First-principles data

formula; system; functional; remark; stable charge with the Fermi level at the VBM of monoclinic HfO2 [e]; stable charge with the Fermi level at the CBM of monoclinic HfO2 [e]
interstitial H near the interface of monoclinic HfO2(001) on amorphous SiO2; 0.2 Å into the amorphous SiO2 from interface 2, bonded to 1 O at charge +2, bonded to 1 Hf + 1 Si at charge -1; HSE; "one site in one model; shallow levels aren't counted"; 1; -1